DFT results

bond-breaking step Rh(CH₂CHCH₂)₃* → Rh(CH₂CHCH₂)₂(CH₂CHCH)* + hydrogen adatom on rhodium (211) with a preadsorbed CO density of 7.3 nm⁻², 1.78 nm² surface supercell by RPBE//rev-vdW-DF2 (remark: the barrier may be too high, as the path starts above the reactants' lowest state; it binds differently on the clean surface) => transition-state destabilisation relative to the clean surface, both energies referenced to the gas (positive = less stable) 3.96 eV
the reaction MoH2Cp2* → MoH2(cyclo[CCHCHCHCH])(Cp)* + H* on Mo(110) precovered with 11.4 O per nm², 1.75 nm² cell by RPBE//rev-vdW-DF2 (remark: the layer has a lower arrangement that the search missed; the barrier may be far too high, as the path may not begin at the reactant's lowest pose; it binds differently on the clean surface) => transition-state destabilisation relative to the clean surface, both energies referenced to the gas (positive = less stable) 2.40 eV
the reaction Ru(CH2CHCHCH2)(PhEt)* + O* → Ru(PhEt)* + CH2CHCHCH2O* on Ru(0001) precovered with 7.5 O per nm², 1.59 nm² cell, PhEt: ethylbenzene by r2SCAN+rVV10//rev-vdW-DF2 (remark: the same calculation in rev-vdW-DF2 missed its lab check on clean surfaces' barriers; the barrier may be far too high, as the path may not begin at the reactant's lowest pose; the clean surface was searched harder than the layer; only an estimate, as no saddle converged; the clean surface's cell may differ in width; the clean surface's value is doubtful; it binds differently on the clean surface) => transition-state destabilisation relative to the clean surface, both energies referenced to the gas (positive = less stable) 1.87 eV